{"formula": "YAuTe₂", "sg": "Cm, monoclinic", "xc": "r2SCAN+rVV10", "formation energy [eV per atom]": -1.03}
{"formula": "Heusler Ni₂MnSn", "case": "(221)-oriented surface", "xc": "r2SCAN meta-GGA", "work function [eV]": 4.17}
{"formula": "Ag4Zn4Sn3O12", "sg": "P3m1", "xc": "HSE06 hybrid DFT", "energy of the cheapest swap of two unlike atoms [eV]": 1.74}
{"formula": "Nb₅Re₃", "sg": "Im3̄m, cubic", "case": "(321)-oriented surface", "xc": "r2SCAN meta-GGA", "surface energy [J/m²]": 3.20}
{"formula": "V₄ZnSb₂", "sg": "I4/mcm, tetragonal", "xc": "r2SCAN+rVV10", "formation energy [eV per atom]": -0.19}
{"formula": "Cs2TeO4", "sg": "Pnma", "xc": "PBE0", "formation energy [eV per atom]": -1.40}
{"formula": "Sr₂₄MoSi₇O₈", "sg": "Pm, monoclinic", "xc": "r2SCANh", "largest atomic moment [μB]": 4.17, "magnetisation [T]": 0.00, "lead of parallel spins over the best other order [meV per magnetic atom]": -207}
{"formula": "Ti3O", "sg": "P6/mmm", "xc": "r2SCAN meta-GGA", "net magnetic moment [μB per atom]": 0.00}
{"formula": "Na₈SrZnW₂N₈", "sg": "C2, monoclinic", "xc": "HSE06 hybrid DFT", "formation energy [eV per atom]": -0.37}
{"formula": "Ta₄HgTe₂", "sg": "I4/mmm, tetragonal", "xc": "r2SCAN meta-GGA", "net magnetic moment [μB per atom]": 0.00}
{"formula": "MgTa₂N₄", "sg": "Fd3̄m, cubic", "xc": "r2SCAN meta-GGA", "formation energy [eV per atom]": -1.26}
{"formula": "Rh₃Al₂S", "sg": "I4/mmm, tetragonal", "xc": "r2SCAN meta-GGA", "formation energy [eV per atom]": -0.81}
{"formula": "YWN₃", "sg": "C2/c, monoclinic", "case": "O_{N}", "xc": "the study of a defect in HSE06 (with r2SCAN's lattice and size correction)", "O's donor level below the conduction-band bottom, by HSE06 [eV]": 0.55, "defect's deepest level by HSE06, from the nearer band edge [eV]": 0.55}
{"formula": "YAgO₂", "sg": "P6₃/mmc, hexagonal", "xc": "r2SCAN meta-GGA", "density [g/cm³]": 5.76, "energy above competing phases [meV/atom]": -6, "cohesive energy [eV/atom]": 5.65}
{"formula": "CoScAlO₄", "sg": "P2/m, monoclinic", "xc": "r2SCAN+U", "net magnetic moment [μB per atom]": 0.00}
{"formula": "ScClF₂", "sg": "Cmcm, orthorhombic", "case": "(010)-oriented surface", "xc": "DD-RSH-CAM, as a correction to r2SCAN+rVV10", "ionisation energy by DD-RSH-CAM [eV]": 10.61, "electron affinity by DD-RSH-CAM [eV]": 2.54}
{"formula": "CuMg₄Zn₁₂Be₂AlTe₂₀", "sg": "P1, triclinic", "xc": "r2SCAN meta-GGA", "density [g/cm³]": 5.10, "energy above competing phases [meV/atom]": 22, "cohesive energy [eV/atom]": 2.74}
{"formula": "Sr₂(AsO₄)Cl", "sg": "Cmce, orthorhombic", "xc": "r2SCAN meta-GGA", "net magnetic moment [μB per atom]": 0.00}
{"formula": "Ti₃Ru₆AlSi₂", "sg": "Fddd, orthorhombic", "xc": "r2SCAN meta-GGA", "shear modulus [GPa]": 128, "Young's modulus [GPa]": 329}
{"formula": "Ga(OH)F₂", "sg": "Pnma, orthorhombic", "xc": "HSE06 hybrid DFT", "computed least direct gap [eV]": 6.28, "computed band gap with spin-orbit coupling [eV]": 6.27}
{"formula": "GeTa2MoO7(AsO4)2", "sg": "P2/c", "xc": "r2SCAN+D4", "net magnetic moment [μB per atom]": 0.00}
{"formula": "MgInI3", "sg": "R-3", "xc": "HSE06+D3", "volume [Å³ per atom]": 37.1}
{"formula": "Li4Rh4Pd8Ge3Si3", "sg": "C2/m", "case": "(100) surface", "xc": "r2SCAN meta-GGA", "remark": "on (100), C next to Pd, O to Pd and Si", "energy of CO2's fragments side by side in r2SCAN [eV]": 0.00}
{"formula": "EuBi₁₇Sb₆Se₃₅Br", "sg": "Pm, monoclinic", "xc": "r2SCAN+rVV10", "remark": "the magnetic order is undecided", "largest atomic moment [μB]": 6.69, "magnetisation [T]": 0.04, "lead of parallel spins over the best other order [meV per magnetic atom]": 0.0}
{"formula": "La₂RuSn", "sg": "Pnma, orthorhombic", "xc": "r2SCAN meta-GGA", "formation energy [eV per atom]": -0.57}
{"formula": "Mg2SeS", "sg": "I-42d", "xc": "r2SCAN meta-GGA", "density [g/cm³]": 2.73, "energy above competing phases [meV/atom]": 21, "cohesive energy [eV/atom]": 3.78}
{"formula": "NaMg₁₆Zn₁₅HTe₃₁", "sg": "Cm, monoclinic", "xc": "HSEsol", "density [g/cm³]": 4.52, "energy above competing phases [meV/atom]": 46}
{"formula": "AcB₃C₃", "sg": "Pm3̄n, cubic", "xc": "HSEsol", "computed band gap [eV]": 1.72}
{"formula": "CsAl3Sb2Te2", "sg": "C2/c", "xc": "HSE06 hybrid DFT", "computed band gap [eV]": 1.95}
{"formula": "TaMo₂C₃", "sg": "P6₃/mmc, hexagonal", "xc": "r2SCAN meta-GGA", "shear modulus [GPa]": 210, "Young's modulus [GPa]": 524}
{"formula": "Mn₃N", "sg": "P6₃22, hexagonal", "xc": "r2SCAN meta-GGA", "computed band gap [eV]": 0.00}
{"formula": "Pd₆CuSn₂", "sg": "P4₂/mnm, tetragonal", "xc": "r2SCAN meta-GGA", "net magnetic moment [μB per atom]": 0.00}